Simulation summary

Calculations on a substitutional sulfur impurity at the oxygen site (S_O) in monoclinic HfO₂ (O site in a shell of 3 Hf, mean radius 2.08 Å, charge states +3 and +2 with net moments of 1 μB and 0 μB respectively) with DD-r2SCAN (remark: it has rearranged away from the named sites; one charge is never the lowest (negative U); the host also self-traps holes; from an extrapolated curve; such barriers missed their lab check, and real ones can be far lower) yield a classical capture barrier from the configuration-coordinate curves (hole capture at charge +2) of 0.00 eV.